1. GeBi2Sb2I2 (R-3m): r2SCAN+rVV10 formation energy -0.21 eV per atom
2. CsCu<sub>3</sub>O<sub>2</sub> (P-3m1): SevenNet-l3i5 (machine-learned potential) formation energy -0.74 eV per atom
3. Sn<sub>6</sub>Ge<sub>3</sub>Si (R3m): MACE-MPA-0 (machine-learned potential) formation energy 0.09 eV per atom
4. Cs<sub>2</sub>BiVO<sub>4</sub> (C2): GGA-PBE formation energy -1.56 eV per atom